Computed values

crystal, symmetry, case, functional, electron work function [eV], expt.
Hf5BN4 (310), "I4/m, no. 87", -, r²SCAN, 2.64, -
BiCuOTe, P4/nmm, (102) surface, GGA-PBEsol, 4.06, -
SrPd2Si2, I4/mmm, (103) surface, r²SCAN, 3.48, -
HfFe2Si2 (100), "Pbcm, no. 57", -, r²SCAN, 5.17, -
Y2Si (100), "I4/mmm, no. 139", -, r²SCAN, 3.34, -
YZnGe (10-14), "P63/mmc, no. 194", -, r²SCAN, 3.95, -
CaAuIn (112), "Pnma, no. 62", -, r²SCAN, 3.64, -
YCu2Ge2, I4/mmm, (103) surface, r²SCAN, 4.13, -
Nb5Al2C3 (01-18), "R-3m, no. 166", -, r²SCAN, 3.59, -
Hf2ZnN (001), "Cmcm, no. 63", -, r²SCAN, 3.51, -
TiW4 (111), "C2/m, no. 12", -, r²SCAN, 4.81, -
Ti5N2 (310), "C2/c, no. 15", -, r²SCAN, 3.66, -
Hf2TiN2 (011), "Immm, no. 71", -, r²SCAN, 3.41, -
Co6InGe (112), "P4/mmm, no. 123", -, r²SCAN, 4.75, -
TbAl2Ge2 (10-11), "P-3m1, no. 164", -, r²SCAN, 3.48, -
Nb2Mo (213), "I4/mmm, no. 139", -, r²SCAN, 3.81, -
CaMg5Zn2 (100), "Immm, no. 71", -, r²SCAN, 3.27, -
Fe8Co2Ga, C2/m, (40-3) surface, r²SCAN, 4.82, -
Ca3Hg2 (201), "P4/mbm, no. 127", -, r²SCAN, 3.03, -
GdCuAs2 (102), "P4/nmm, no. 129", -, r²SCAN, 3.92, -
Heusler ScCu2Al (221), -, -, r²SCAN, 3.53, -
Mn5Si3-type Y5Si3 (10-12), -, -, r²SCAN, 3.39, Y5Si3 (P63/mcm): work function 3.5 eV
Y4GaN3 (21-30), "P63/mmc, no. 194", -, r²SCAN, 2.40, -
LaPtGe2, Immm, (001) surface, r²SCAN, 2.34, -
Sc2Fe3Si (0001), "P63/mmc, no. 194", -, r²SCAN, 3.40, -
Y5Pb3 (10-12), "P63/mcm, no. 193", -, r²SCAN, 3.62, -
Hf4GaC2, P63/mmc, (20-21) surface, r²SCAN, 3.62, -
HfZrN2 (210), "P4/mmm, no. 123", -, GGA-PBEsol, 2.53, -
HfCuSiAs (111), "P4/nmm, no. 129", -, r²SCAN, 4.37, -
SrMg5Si2 (121), "Immm, no. 71", -, r²SCAN, 3.65, -
Cu3FeS4, I-42m, (102) surface, r²SCAN, 6.04, -
ZrGa (001), "I41/amd, no. 141", -, r²SCAN, 3.15, -